DFT results

Task: estimate the LAK on r2SCAN geometries result for an O atom (bonded to 1 In, 2 Ga and 1 Zn at 1.97 to 2.31 Å) in amorphous oxide with a metal composition of In:Ga:Zn = 1:4:1 (quenched structure 4, no defects) (remark: such values missed their lab check; a learned potential made the glass).
Answer: quadrupole coupling C_Q of ¹⁷O 3.09 MHz

Q: What does DFT-r2SCAN give for an O atom (bonded to 1 In and 3 Zn; to 2 In and 2 Zn without the defect; 3.45 Å from the defect) at an O vacancy (charge +2; the missing O was bonded to 1 In and 3 Zn; nearest metals Zn at 1.6 Å, Zn at 2.2 Å, Zn at 2.2 Å, In at 3.2 Å and In at 3.3 Å) in amorphous indium-zinc oxide (1:2 In:Zn) (remark: such values missed their lab check; a learned potential made the glass; includes a lasting rearrangement of the glass)?
A: The quadrupole coupling C_Q of ¹⁷O is 4.49 MHz and the field-gradient asymmetry η is 0.61.

Task: estimate the DFT-r2SCAN result for an O atom (neighbours In at 2.12 Å (which has 5 O), In at 2.12 Å (6 O), In at 2.18 Å (5 O); 2.54 Å from the defect) at an O vacancy holding one H (charge +1; as H on metal; the missing O was bonded to 3 In and 1 Ga; nearest metals Ga at 2.0 Å, In at 2.1 Å, In at 2.2 Å, In at 2.4 Å and In at 3.6 Å) in amorphous indium-gallium oxide (3:1 In:Ga) (remark: such values missed their lab check; a learned potential made the glass).
Answer: quadrupole coupling C_Q of ¹⁷O 5.09 MHz and field-gradient asymmetry η 0.78

Q: What does HSE06 on r2SCAN geometries give for an O atom (bonded to 3 Ga; 2.85 Å from the defect) at interstitial H (charge -1; as a hydroxyl; nearest metals Ga at 2.2 Å, Ga at 2.4 Å, In at 2.7 Å, In at 3.0 Å and Ga at 3.2 Å) in amorphous indium-gallium oxide (1:5 In:Ga) (remark: such values missed their lab check; a learned potential made the glass; metals trap two of the electrons, and in HSE06 such forms are almost never as stable as charge +1; includes a lasting rearrangement of the glass)?
A: The quadrupole coupling C_Q of ¹⁷O is 4.93 MHz.

Q: What does DFT-r2SCAN give for an O atom (bonded to 1 In and 2 Ga; 2.64 Å from the defect) at an O vacancy with one H 2.6 Å away (charge -1; as H on metal; the missing O was bonded to 2 In and 1 Ga; the metals nearest to the vacant site are Ga at 1.6 Å, In at 1.9 Å, In at 2.0 Å, Ga at 3.6 Å and In at 3.7 Å) in amorphous indium-gallium oxide (1:1 In:Ga) (remark: such values missed their lab check; a learned potential made the glass; metals trap two of the electrons, and in HSE06 such forms are almost never as stable as charge +1)?
A: The quadrupole coupling C_Q of ¹⁷O is 3.22 MHz and the field-gradient asymmetry η is 0.26.

Task: estimate the LAK on r2SCAN geometries result for an O atom (bonded to 3 In and 1 Zn at 2.04 to 2.33 Å) in amorphous oxide with a metal composition of In:Ga:Zn = 2:1:3 (quenched structure 5, no defects) (remark: such values missed their lab check; a learned potential made the glass).
Answer: quadrupole coupling C_Q of ¹⁷O -3.64 MHz

Task: estimate the HSE06 on r2SCAN geometries result for an O atom (bonded to 2 Ga and 1 Zn; 3.39 Å from the defect) at interstitial H (charge -1; as a hydroxyl; nearest metals Ga at 2.5 Å, Ga at 2.7 Å, Ga at 3.1 Å, Ga at 3.3 Å and Ga at 3.3 Å) in amorphous gallium-zinc oxide (2:1 Ga:Zn) (remark: such values missed their lab check; a learned potential made the glass; metals trap two of the electrons; includes a lasting rearrangement of the glass).
Answer: quadrupole coupling C_Q of ¹⁷O 5.61 MHz

Q: What does r2SCAN with semicore states give for an O atom (bonded to 2 In, 1 Ga and 1 Zn at 1.83 to 2.29 Å) in amorphous oxide with a metal composition of In:Ga:Zn = 3:2:1 (quenched structure 5, no defects) (remark: such values missed their lab check; a learned potential made the glass)?
A: The quadrupole coupling C_Q of ¹⁷O is -3.88 MHz.